When Cd substituting for In in Ni3InN (space group Pm-3m) (1 in 8) is calculated with HSE12, the DOS within ~0.4 eV of E_F is 0.207 states/eV per atom.